Simulation summary

Calculations on a Ga atom (with a share of the trapped electrons; neighbours O at 1.85, 1.87 and 1.90 Å; nearest metal In at 2.79 Å; 1.66 Å from the defect) at an O vacancy holding one H (charge -1; as H on metal; the missing O was bonded to 4 In; nearest metals Ga at 1.7 Å, In at 1.7 Å, In at 1.8 Å, In at 3.2 Å and Zn at 3.6 Å) in amorphous indium gallium zinc oxide with an atomic ratio of In:Ga:Zn = 4:1:1 with r2SCAN ΔSCF (remark: not checked against measurements; a learned potential made the glass; it may ionize in a larger cell; metals trap two of the electrons, and in HSE06 such forms are almost never as stable as charge +1; without the cell's charged background, about 0.2 eV higher per unit of positive charge) yield a Ga 2p binding energy relative to the average for gallium in the defect-free film of -0.64 eV. Calculations on a Ga atom (with a share of the trapped electrons; neighbours O at 1.91, 1.98, 1.98 and 2.03 Å; nearest metal In at 2.83 Å; 3.22 Å from the defect) at interstitial H (charge -1; as a hydroxyl; nearest metals Ga at 2.5 Å, Ga at 2.6 Å, Ga at 2.6 Å, In at 2.9 Å and In at 2.9 Å) in amorphous indium gallium zinc oxide with an atomic ratio of In:Ga:Zn = 2:3:1 with r2SCAN ΔSCF (remark: not checked against measurements; a learned potential made the glass; it may ionize in a larger cell; metals trap two of the electrons, and in HSE06 such forms are almost never as stable as charge +1; without the cell's charged background, about 0.2 eV higher per unit of positive charge) yield a Ga 2p binding energy relative to the average for gallium in the defect-free film of -0.41 eV. Calculations on a Ga atom (neighbours O at 1.85, 1.85 and 1.86 Å; H at 1.61 Å; nearest metal Zn at 2.81 Å; 1.61 Å from the defect) at an O vacancy holding one H (charge +1; as H on metal; the missing O was bonded to 2 Ga and 2 Zn; nearest metals Zn at 1.7 Å, Ga at 1.7 Å, Ga at 2.3 Å, Zn at 2.6 Å and Zn at 3.6 Å) in InGaZnO4 (amorphous) with HSE06 ΔSCF on r2SCAN geometries (remark: not checked against measurements; a learned potential made the glass; without the cell's charged background, about 0.2 eV higher per unit of positive charge) yield a Ga 2p binding energy relative to the average for gallium in the defect-free film of 0.08 eV. Calculations on a Ga atom (with a share of the trapped electrons; neighbours O at 1.89, 1.90 and 1.96 Å; nearest metal Zn at 2.52 Å; 1.57 Å from the defect) at an O vacancy (charge 0; the missing O was bonded to 1 Ga and 2 Zn; nearest metals Ga at 1.6 Å, Zn at 1.7 Å, Zn at 2.4 Å, Zn at 2.8 Å and Zn at 2.8 Å) in amorphous gallium zinc oxide with an atomic Ga:Zn ratio of 1:5 with LAK ΔSCF on r2SCAN geometries (remark: not checked against measurements; a learned potential made the glass) yield a Ga 2p binding energy relative to the average for gallium in the defect-free film of -0.80 eV.